Computed values

Crystal, System, Functional, Distance from Al to O (the 7th nearest O) [Å]
m-HfO2, "substitutional Al impurity at the Hf site, in the q = +1 charge state", DFT-HSE06, 2.73